Calculated properties

tetragonal Ti-Ru-Ir-Sn compound TiRuIrSn [I$\bar{4}$m2, No. 119], neutral Ru antisite on the Ti site, supercell of 32 atoms; hybrid DFT (HSE06); density of states within about 0.4 eV of the Fermi energy: 0.212 states/eV per atom
Y3N2 [R-3m], neutral N interstitial, 35-atom cell; HSE12s; density of states within about 0.4 eV of the Fermi energy: 0.433 states/eV per atom
LaY2Cu2Al7 [C2/m], neutral La-on-Cu antisite, 36-atom cell; DFT (r2SCAN); density of states within about 0.4 eV of the Fermi energy: 0.404 states/eV per atom
cubic Ti-Co-Pd-Ga compound TiCoPdGa [F$\bar{4}$3m, No. 216], Ni on the Co site, 1 out of 8; DFT-PBEsol (remark: doubtful); density of states within about 0.4 eV of the Fermi energy: 0.808 states/eV per atom; degree of spin polarisation around E$_F$: -6.93 %; net spin magnetization integrated over the cell: 4.046 Bohr magnetons; maximum spin magnetic moment on a single atom: 0.748 Bohr magnetons
NbRu2Al [Fm-3m], V substituting for Ru, 1 in 16; DFT (r2SCAN); density of states within about 0.4 eV of the Fermi energy: 0.102 states/eV per atom; degree of spin polarisation around E$_F$: -20.44 %; net spin magnetization integrated over the cell: 2.993 Bohr magnetons; maximum spin magnetic moment on a single atom: 2.130 Bohr magnetons
tetragonal hafnium tantalum niobium carbide HfTaNbC$_3$ [P4mm, No. 99], neutral C vacancy (next to 4 Nb and 2 Ta), supercell of 48 atoms; DFT (r2SCAN); density of states within about 0.4 eV of the Fermi energy: 0.278 states/eV per atom
tetragonal Ba$_2$CuO$_2$F$_2$ [I4/mmm, No. 139], neutral O self-interstitial, supercell of 35 atoms; HSE12; density of states within about 0.4 eV of the Fermi energy: 0.085 states/eV per atom
tetragonal magnesium nickel phosphide MgNi$_2$P$_2$ [I4/mmm, No. 139], Co on the Ni site, 1 out of 10; DFT (LDA); density of states within about 0.4 eV of the Fermi energy: 0.463 states/eV per atom
cubic niobium(II) oxide [Pm$\bar{3}$m, No. 221], Pt on the Nb site, 1 out of 12; DFT-PBEsol; density of states within about 0.4 eV of the Fermi energy: 0.428 states/eV per atom
Hf3Al2 [P42/mnm]; DFT (r2SCAN); density of states within about 0.4 eV of the Fermi energy: 0.842 states/eV per atom
monoclinic Sn$_2$HgSeTe$_2$ [C2, No. 5]; DFT (LDA); density of states within about 0.4 eV of the Fermi energy: 0.382 states/eV per atom
orthorhombic Sc$_4$SbTe$_3$ [Cmmm, No. 65], Sn on the Sb site, 1 out of 4; hybrid DFT (HSE06); density of states within about 0.4 eV of the Fermi energy: 0.515 states/eV per atom
tetragonal calcium lanthanum selenide Ca$_4$LaSe$_5$ [I4/mmm, No. 139], neutral Se vacancy (next to 2 Ca and 4 La), supercell of 30 atoms; hybrid DFT (HSE06); density of states within about 0.4 eV of the Fermi energy: 0.208 states/eV per atom
tetragonal Ir-Pt-Al compound IrPt$_2$Al$_3$ [I4/mmm, No. 139], neutral Al vacancy (next to 4 Al, 2 Ir and 6 Pt), supercell of 24 atoms; optB88-vdW; density of states within about 0.4 eV of the Fermi energy: 0.229 states/eV per atom
rhombohedral hafnium tantalum carbide Hf$_2$Ta$_2$C$_3$ [R3m, No. 160]; r²SCAN+SOC (remark: doubtful: the average over energy may be far from the value at the Fermi level itself, and can even change the other way); density of states within about 0.4 eV of the Fermi energy: 0.374 states/eV per atom
A15 V$_3$Sb, Sn on the Sb site, 1 out of 8; MS0; density of states within about 0.4 eV of the Fermi energy: 0.727 states/eV per atom
CrIr2Rh [P4/mmm], neutral Ir-on-Cr antisite, 32-atom cell; DFT (r2SCAN); density of states within about 0.4 eV of the Fermi energy: 0.812 states/eV per atom; degree of spin polarisation around E$_F$: 27.81 %; net spin magnetization integrated over the cell: 11.69 Bohr magnetons; maximum spin magnetic moment on a single atom: 2.620 Bohr magnetons
trigonal hafnium titanium niobium carbide Hf$_2$Ti$_3$Nb$_3$C$_4$ [P3m1, No. 156]; DFT (r2SCAN); density of states within about 0.4 eV of the Fermi energy: 0.632 states/eV per atom
tetragonal Mo-Pt-Al compound Mo$_6$PtAl [P$\bar{4}$m2, No. 115], neutral O interstitial, supercell of 32 atoms; r²SCAN+D3(BJ)-ATM; density of states within about 0.4 eV of the Fermi energy: 0.613 states/eV per atom
monoclinic Y$_6$P$_5$Bi [C2/m, No. 12]; DFT (r2SCAN); density of states within about 0.4 eV of the Fermi energy: 0.107 states/eV per atom
InAl5 [P4/mmm], Si substituting for Al (site 1 of 3), 1 in 20; DFT (r2SCAN); density of states within about 0.4 eV of the Fermi energy: 0.372 states/eV per atom
hexagonal calcium copper arsenide CaCuAs [P$\bar{6}$m2, No. 187], neutral As vacancy, supercell of 24 atoms; hybrid DFT (HSE06); density of states within about 0.4 eV of the Fermi energy: 0.213 states/eV per atom
orthorhombic Ti-Ta-Nb-Co compound TiTaNbCo$_9$ [Amm2, No. 38]; DFT (LDA); density of states within about 0.4 eV of the Fermi energy: 1.228 states/eV per atom
orthorhombic Ce-Y-Cd compound CeY$_2$Cd$_9$ [Immm, No. 71]; DFT-PBEsol; density of states within about 0.4 eV of the Fermi energy: 1.042 states/eV per atom; degree of spin polarisation around E$_F$: 49.52 %; maximum spin magnetic moment on a single atom: 0.759 Bohr magnetons; CeCd$_3$–YCd$_3$ mixing energy (Fm$\bar{3}$m endmembers as reference): 7.010 meV/atom